Computed values

| compound | space group | method | remark | ω_max(Γ) [cm^-1] |
|---|---|---|---|---|
| copper aluminum boride CuAl₂B₆ | R3̄m | GGA-PBE | without LO-TO splitting | 893 |